crystal, space group, case, functional, maximum long-time d-shell magnetic moment in the paramagnetic phase [Bohr magnetons], largest instantaneous d-shell magnetic moment [Bohr magnetons]
MnGaSn, -, "(001) slab, about 12 Å thick, with Zn for the outermost Sn", PBEsol+DMFT, 2.235, 2.781
CrZrTaC3(010) surface, "Imm2, orthorhombic", 8.9 Å film, PBEsol+DMFT, 1.904, 2.562
Ca4TiN4, P-1, -, PBEsol+DMFT, 0.000, 1.398
ZrNbCN, "P3m1, trigonal", "Hf-for-Zr substitution (Hf_{Zr}) (site 3 of 3), 16.7% Hf", PBEsol+DMFT, 0.078, 1.621